Computed values

With PET-OMat-S (machine-learned potential), we obtain for ScPt₂Ga (#194) a shear modulus (Hill average) of 47.13 GPa, a Young's modulus (Hill average) of 127.5 GPa, an elastic constant C11 of 217.5 GPa, an elastic constant C12 of 119.5 GPa, an elastic constant C13 of 102.6 GPa and an elastic constant C33 of 218.2 GPa.